According to DFT-r2SCAN, TiFeCoAl in F-43m has an ion-clamped dielectric constant of 35.6, an ionic dielectric constant ε$_{ion}$ of 17.4, an optical refractive index of 5.97, an optical birefringence of 0.000, a normal-incidence reflectivity from ε$_∞$ of 0.508 and an α$_e$ of 10.5 Å³ per formula unit.